DFT results

When Mo replacing Al (Mo(Al)) in sapphire (alumina) (N↑ − N↓ equivalent to 1 μB at q = +2 and 2 μB at q = +1) is calculated with HSE06 (remark: such values missed their lab check), the PL FWHM (0 K, electron capture, initial charge +2) is 0.76 eV and the photoluminescence linewidth at 0 K for recombination of a valence-band hole with the defect in charge state +1 is 0.70 eV.
When an O vacancy near the interface of SiO2 on GaN(1-100) (0.7 Å into the amorphous SiO2 from interface 1, at a site bonded to 1 Ga + 1 Si) is calculated with HSE06 (remark: one site in one model), the total spin moment in charge state +2 is 0.00 Bohr magnetons and the shortest Si-Ga distance across the vacancy in charge state +2 is 2.73 Å.